Calculations on the etch step (*O)SiF3 + CH3F(g) → *OCH3 + SiF4(g) (CH3F breaking the last Si-O back bond; once the site has reacted with 1 HF) on low-quartz SiO2 (0001) surface capped with F at 9.7 atoms per nm² (lateral cell size: 1.44 nm²) with r²SCAN+rVV10 (remark: this method missed its lab check on barriers; a barrierless path may exist; a higher saddle may lie on the way; other bonds change too; the saddle covers only a later part of the step; the saddle covers only part of the step) yield a backward activation energy Ea,b (adsorbed products as reference) of 3.27 eV.